Computed values

With revTPSS, we obtain for Tl2Ga2SbBi3 (Pm) (remark: doubtful: it includes the strain energy of another functional's geometry) an E_f of 0.05 eV atom⁻¹.